Calculated properties

[r2SCAN + harmonic transition-state theory] near-interface Si dangling bond with three O back-bonds at SiO₂/Si-strained Si₀.₇₅Ge₀.₂₅(110), 4.3 Å into the amorphous SiO2 from interface 2, total charge 0, reaction: Si-H → bare Si + H on a nearby anion (remark: one path at one site in one model; the products have a lower arrangement; only H's modes are counted; no tunnelling; the same calculation in HSE06 missed its lab check): H/D KIE for the reverse step at 125 °C = 4.2, H/D KIE for the reverse step at 400 °C = 2.5
[r2SCAN + harmonic transition-state theory] near-interface Si dangling bond (back bonds: 2 Si, 1 O) in SiO₂ on Si(001), 1.2 Å into the Si from interface 1, total charge +1, reaction: Si-H + H in a bond of the channel → bare Si + H2 (remark: one path at one site in one model; only H's modes are counted; no tunnelling; the same calculation in HSE06 missed its lab check): H/D KIE for the reverse step at 125 °C = 2.2, H/D KIE for the reverse step at 400 °C = 2.1